Simulation summary

formula & case & method & remark & quadrupole coupling C_Q of ¹⁷O [MHz] \\
\hline
non-crystalline InGaZnO4 & O atom (bonded to 2 In and 1 Ga; 2.86 Å from the defect) at an O vacancy holding one H (charge -1; as H on metal; the missing O was bonded to 2 Ga and 1 Zn; nearest metals In at 2.0 Å, In at 2.1 Å, In at 2.4 Å, Ga at 2.8 Å and Ga at 3.5 Å) & LAK on r2SCAN geometries & such values missed their lab check; a learned potential made the glass; it may ionize in a larger cell; metals trap two of the electrons, and in HSE06 such forms are almost never as stable as charge +1 & -4.40 \\